| Crystal | System | Functional | Remark | Result |
|---|---|---|---|---|
| adsorbed CoCl2 on Si-terminated CoSi2(111) carrying 5.4 pre-adsorbed Co per nm² | A = 1.12 nm² | rev-vdW-DF2 | - | net adsorbate charge (Bader partitioning of the electron density) -0.52 e; Δφ on adsorption 0.55 eV; upper end of the adsorbate's harmonic vibrational spectrum 290 cm⁻¹ |
| MoO2I2 on the (321) surface of molybdenum precovered with 7.2 CH3 species per nm² | A = 1.11 nm² | rev-vdW-DF2 | the layer rearranges into a higher form than its reference, and a lower one may exist; the search may have missed a lower arrangement of the layer | net adsorbate charge (Bader partitioning of the electron density) -2.02 e; Δφ on adsorption 0.89 eV; upper end of the adsorbate's harmonic vibrational spectrum 499 cm⁻¹ |
| Ni(CH2CHCH2)Cp adsorbed on Ni-terminated δ-Ni2Si(100) (axes b < a < c) precovered with 1.9 CH2CHCH2 per nm² | A = 1.05 nm² | rev-vdW-DF2 | - | net adsorbate charge (Bader partitioning of the electron density) -0.50 e; Δφ on adsorption -0.48 eV; upper end of the adsorbate's harmonic vibrational spectrum 3144 cm⁻¹ |
| Ti adatom on Al(CH3)-precovered, Al-terminated Al3Ti(110) (5.7 Al(CH3) per nm²) | A = 1.4 nm² | rev-vdW-DF2 | the layer rearranges into a lower form than its reference; the search may have missed a lower arrangement of the layer | net adsorbate charge (Bader partitioning of the electron density) 0.95 e; Δφ on adsorption -0.30 eV; upper end of the adsorbate's harmonic vibrational spectrum 238 cm⁻¹ |
| Rh(CH2CHCHCH2)Cp adsorbed on Rh(111) precovered with 1.9 (Cp) per nm² | A = 1.57 nm² | rev-vdW-DF2 | - | net adsorbate charge (Bader partitioning of the electron density) -0.15 e; Δφ on adsorption -0.20 eV; upper end of the adsorbate's harmonic vibrational spectrum 3129 cm⁻¹ |
| CF4 adsorbed on bare monoclinic HfO2(001) | coverage 0.95 per nm², intact | r2SCAN+rVV10 | the surface is metastable, as it has a lower form | Bader net charge on the adsorbed molecule or its fragments -0.02 e; vacuum energy level shift on adsorption -0.40 eV |
| SiHCl3 on Si-terminated NbSi2(10-12) with 13.7 preadsorbed Si atoms per nm² | A = 1.53 nm² | rev-vdW-DF2 | the layer has a lower arrangement that the search missed | net adsorbate charge (Bader partitioning of the electron density) -0.07 e; Δφ on adsorption 0.08 eV; upper end of the adsorbate's harmonic vibrational spectrum 2210 cm⁻¹ |